At the r²SCAN level, an Ir-on-Al antisite (IrAl) in Al$_3$Ir (P6$_3$/mmc) (site of multiplicity 2 and symmetry -6m2) (remark: the crystal distorts easily, so it may depend on the cell) shows a defect relaxation volume (144-site supercell) of 4.8 Å³.

At the r²SCAN level, F diffusing interstitially in TiSi$_2$ (titanium disilicide) (Cmcm) (at the highest saddle for diffusion in three dimensions, F next to 2 Si and 2 Ti) (remark: rough, from a coarse k-mesh) shows a relaxation volume ΔV$_{rel}$ of 14.6 Å³.

At the PBEsol level, Mn at an interstitial site ($\mathrm{Mn_{i}}$) in 4H-silicon carbide (in the lowest form on its migration path) (remark: not checked against measurements) shows a relaxation volume for q = +2, E$_F$ at the VBM of 11.4 Å³ and a relaxation volume at charge +2, Fermi level at the bottom of the conduction band of 11.8 Å³.

According to DD-r²SCAN, Si substituting for Hf (SiHf) in ordered Hf$_{0.5}$Zr$_{0.5}$O$_2$ (Pc) (an ordered alloy, in its lowest form at each charge) (remark: not checked against measurements) has a relaxation volume for q = +1, E$_F$ at the VBM of 5.6 Å³ and a relaxation volume at charge +1, Fermi level at the bottom of the conduction band of 7.7 Å³.

At the DD-r²SCAN level, the Al-vacancy pair (AlHf–VO) in HfO$_2$ (hafnia) (Pca2$_1$) (in its lowest form at each charge) (remark: not checked against measurements) shows a relaxation volume ΔV$_{rel}$ of the 0 charge state of -7.2 Å³.

At the r²SCAN level, a Ni-on-Al antisite (NiAl) in Ni$_2$Al$_3$ (P$\bar{3}$m1) (the 1a Al site) shows a defect relaxation volume (180-site supercell) of -2.9 Å³, a d$_{min}$(defect–Ni) of 2.43 Å and a Bader charge of the Ni defect atom of -0.23 e.

According to r²SCAN, Ar substituting for Al (ArAl) in RuAl (ruthenium aluminide) (Pm$\bar{3}$m) has a defect relaxation volume (216-site supercell) of 6.0 Å³, a d$_{min}$(defect–Ru) of 2.60 Å and a Bader charge of the Ar defect atom of -0.16 e.

According to r²SCAN, Ti substituting for Ga (TiGa) in beta-gallium(III) oxide (C2/m) (in its lowest form at each charge) (remark: not checked against measurements) has a relaxation volume ΔV$_{rel}$ of the 0 charge state of 3.6 Å³.